Calculated properties

According to DFT-PBEsol, Sc3Ti2GaCo6 (space group Immm) has an energy of mixing from ScTiCo2 and ScGaCo2 in the Fm-3m structure of 2.320 meV/atom, a Poisson's ratio (Hill average) of 0.322, a longitudinal speed of sound in a polycrystal of 5.883 km/s, a transverse speed of sound in a polycrystal of 3.017 km/s and an elastic Debye temperature of 424.4 K.